First-principles data

PBEsol (partly with r2SCAN force constants) + T-matrix and Boltzmann transport gives Ta on the Al site in corundum (alumina) (charge state +2, free-carrier scattering neglected, defect concentration 1 × 10²⁰ cm⁻³, directionally averaged) (remark: the same calculation in r2SCAN missed its lab check on dopants that give free carriers; the defect's scattering is probably a little low; may not be converged in the phonon mesh) a phonon thermal conductivity at 300 K with defect-induced force-constant changes but no mass difference of 30.5 W m⁻¹ K⁻¹.

HSE06 (partly with r2SCAN force constants) + T-matrix and Boltzmann transport gives Cd on the Mg site in magnesium oxide (neutral defects at 1e20 cm⁻³) (remark: the same calculation in r2SCAN missed its lab check) a lattice thermal conductivity at 300 K with a boundary scattering length of 20 nm of 17.1 W m⁻¹ K⁻¹, a lattice thermal conductivity at 300 K with a boundary scattering length of 100 nm of 26.1 W m⁻¹ K⁻¹ and a lattice thermal conductivity at 300 K with a boundary scattering length of 1000 nm of 33.9 W m⁻¹ K⁻¹.

HSE06 (partly with r2SCAN force constants) + T-matrix and Boltzmann transport gives F at an interstitial site in 4H-silicon carbide [P6_3mc, #186] (4H host, orientation-averaged, 1×10²⁰ defects per cm³ in charge state -1, scattering by free electrons and holes omitted) (remark: the same calculation in r2SCAN missed its lab check on dopants that give free carriers; the defect's scattering is probably a little low; from a small supercell, whose images affect the defect strongly) a lattice thermal conductivity at 300 K with a boundary scattering length of 20 nm of 28.1 W m⁻¹ K⁻¹, a lattice thermal conductivity at 300 K with a boundary scattering length of 100 nm of 69.3 W m⁻¹ K⁻¹ and a lattice thermal conductivity at 300 K with a boundary scattering length of 1000 nm of 157 W m⁻¹ K⁻¹.

HSE06 (partly with r2SCAN force constants) + T-matrix and Boltzmann transport predicts that Ta on Ga's site in ZnInGaO4 [R3m] (ordered model, charge +2, no free-carrier scattering, 1e20 defects/cm³, averaged over directions) (remark: the same calculation in r2SCAN missed its lab check on dopants that give free carriers; the real, disordered material conducts heat much less well) has a lattice thermal conductivity κL at 300 K in the mass-only approximation for defect scattering of 21.9 W m⁻¹ K⁻¹.

PBEsol (partly with r2SCAN force constants) + T-matrix and Boltzmann transport predicts that Ta on the Ga site in alpha-gallium oxide [R-3c, #167] (charge state +2, free-carrier scattering neglected, defect concentration 1 × 10²⁰ cm⁻³, directionally averaged) (remark: the same calculation in r2SCAN missed its lab check on dopants that give free carriers; the defect's scattering is probably a little low) has a lattice thermal conductivity at 300 K with a boundary scattering length of 20 nm of 4.97 W m⁻¹ K⁻¹, a lattice thermal conductivity at 300 K with a boundary scattering length of 100 nm of 7.17 W m⁻¹ K⁻¹ and a lattice thermal conductivity at 300 K with a boundary scattering length of 1000 nm of 10.2 W m⁻¹ K⁻¹.

r2SCAN + T-matrix and Boltzmann transport predicts that Ru on the Ga site in gallium nitride (charge state +1, free-carrier scattering neglected, defect concentration 1 × 10²⁰ cm⁻³, directionally averaged) (remark: this method missed its lab check on dopants that give free carriers; the defect's scattering is probably a little low) has a phonon thermal conductivity at 300 K with defect-induced force-constant changes but no mass difference of 170 W m⁻¹ K⁻¹.

HSE06 (partly with r2SCAN force constants) + T-matrix and Boltzmann transport gives As on the Zn site in zinc oxide (q = +1, w/o free-carrier scattering, directional avg.) (remark: the same calculation in r2SCAN missed its lab check on dopants that give free carriers; the defect's scattering is probably a little low) a lattice contribution to the thermal conductivity at 300 K with 1 × 10¹⁷ defects per cm³ of 54.0 W m⁻¹ K⁻¹, a κL at 300 K with 1 × 10¹⁸ defects/cm³ of 53.1 W m⁻¹ K⁻¹, a lattice thermal conductivity (LTC) with 1 × 10^19 defects/cm^3 at T = 300 K of 46.2 W m⁻¹ K⁻¹, a lattice thermal conductivity κL (300 K, 1e20 defects/cm³) of 25.8 W m⁻¹ K⁻¹ and a κph (T = 300 K, n_def = 1 × 10²¹ cm⁻³) of 8.58 W m⁻¹ K⁻¹.

PBEsol (partly with r2SCAN force constants) + T-matrix and Boltzmann transport predicts that I on the As site in gallium arsenide (defect charge +2, concentration 1e20 cm⁻³, carrier-phonon scattering not included) (remark: the same calculation in r2SCAN missed its lab check on dopants that give free carriers) has a lattice thermal conductivity κL at 300 K in the mass-only approximation for defect scattering of 30.9 W m⁻¹ K⁻¹.

PBEsol (partly with r2SCAN force constants) + T-matrix and Boltzmann transport gives Ti on In's site in zinc-blende InP [F-43m] (charge +1, no free-carrier scattering) (remark: the same calculation in r2SCAN missed its lab check on dopants that give free carriers; the defect's scattering is probably a little low) a lattice contribution to the thermal conductivity at 300 K with 1 × 10¹⁷ defects per cm³ of 51.0 W m⁻¹ K⁻¹, a κL at 300 K with 1 × 10¹⁸ defects/cm³ of 49.8 W m⁻¹ K⁻¹, a lattice thermal conductivity (LTC) with 1 × 10^19 defects/cm^3 at T = 300 K of 41.5 W m⁻¹ K⁻¹, a lattice thermal conductivity κL (300 K, 1e20 defects/cm³) of 21.6 W m⁻¹ K⁻¹ and a κph (T = 300 K, n_def = 1 × 10²¹ cm⁻³) of 8.84 W m⁻¹ K⁻¹.

HSE06 (partly with r2SCAN force constants) + T-matrix and Boltzmann transport gives Li on the In site in bixbyite indium oxide (indium site of C2 point symmetry, charge q = -2, scattering from mobile carriers omitted, [defect] = 1 × 10²⁶ m⁻³) (remark: the same calculation in r2SCAN missed its lab check on dopants that give free carriers; the defect's scattering is probably a little low; the change in the bonds probably reaches beyond the atoms calculated; rough, as an atom is too loosely held to be harmonic) a lattice thermal conductivity at 300 K with a boundary scattering length of 20 nm of 3.27 W m⁻¹ K⁻¹, a lattice thermal conductivity at 300 K with a boundary scattering length of 100 nm of 5.00 W m⁻¹ K⁻¹ and a lattice thermal conductivity at 300 K with a boundary scattering length of 1000 nm of 7.95 W m⁻¹ K⁻¹.

PBEsol (partly with r2SCAN force constants) + T-matrix and Boltzmann transport gives N on C's site in C [Fd-3m] (charge +1, no free-carrier scattering, 1e20 defects/cm³) (remark: the same calculation in r2SCAN missed its lab check on dopants that give free carriers) a lattice thermal conductivity at 300 K with a boundary scattering length of 20 nm of 76.6 W m⁻¹ K⁻¹, a lattice thermal conductivity at 300 K with a boundary scattering length of 100 nm of 289 W m⁻¹ K⁻¹ and a lattice thermal conductivity at 300 K with a boundary scattering length of 1000 nm of 985 W m⁻¹ K⁻¹.

PBEsol (partly with r2SCAN force constants) + T-matrix and Boltzmann transport gives P at an interstitial site in aluminum nitride (q = -1, w/o free-carrier scattering, directional avg.) (remark: the same calculation in r2SCAN missed its lab check on dopants that give free carriers; the defect's scattering is probably a little low; rough, as it's largely extrapolated to long waves) a κph (T = 300 K, n_def = 1 × 10²¹ cm⁻³) of 21.8 W m⁻¹ K⁻¹.